HfTiSe3Te (space group P21/m) by rev-vdW-DF2 -> a 6.380 Å, unit cell dimension b 3.674 Å, lattice constant c 12.47 Å, crystal density 6.715 g/cm^3, average nearest-neighbor distance 2.649 Å, β (conventional cell) 90.05 deg
LiLu4AlS8 (space group F-43m) by DFT (PBEsol) -> a 10.73 Å, crystal density 5.325 g/cm^3, average nearest-neighbor distance 2.429 Å
ZrTiGe2 (space group Pmma), -2% biaxial strain in the (001) plane by DFT (PBEsol) -> a 7.437 Å, unit cell dimension b 3.745 Å, lattice constant c 4.840 Å, crystal density 7.005 g/cm^3, average nearest-neighbor distance 2.643 Å, shortest bond length from Ti to its first coordination sphere 2.643 Å
Cs2Mn3ZrF12 (space group R-3m) by PBE+U -> a 7.755 Å, lattice constant c 20.06 Å
MgSiTe3 (space group Cm), at 1.5 GPa by rVV10 -> a 15.51 Å, unit cell dimension b 3.963 Å, lattice constant c 9.870 Å, crystal density 4.789 g/cm^3, average nearest-neighbor distance 2.667 Å, mean radius of the first coordination shell around the tellurium site 2.707 Å
Sr3FeVO7 (space group I4mm) by PBE+U -> a 3.892 Å, lattice constant c 20.94 Å
SnSiC2 (space group P-4m2) by DFT (PBEsol) -> a 3.304 Å, lattice constant c 4.719 Å, crystal density 5.504 g/cm^3, average nearest-neighbor distance 1.982 Å
Sn4Ge3Si5 (space group Cm) by DFT (PBEsol) -> a 10.15 Å, unit cell dimension b 4.134 Å, lattice constant c 16.04 Å, crystal density 4.333 g/cm^3, average nearest-neighbor distance 2.470 Å, β (conventional cell) 108.4 deg